First-principles data

a-GaZnO (Ga:Zn = 5:1), O atom (neighbours Ga at 1.83 Å (which has 4 O), Ga at 1.87 Å (4 O), Ga at 1.99 Å (5 O)), defect-free, quenched sample 4, 1 eV broadening, energy scale calibrated to ZnO's measured peak | r2SCAN with half a core hole (remark: not checked against measurements; a learned potential made the glass) | oxygen K-edge photoabsorption cross section at peak 1 of 3 1.15 Mb | O K-edge XAS peak cross-section (peak 2 of 3) 0.91 Mb | σ$_{peak}$ (O K-edge XAS, peak 3 of 3) 0.53 Mb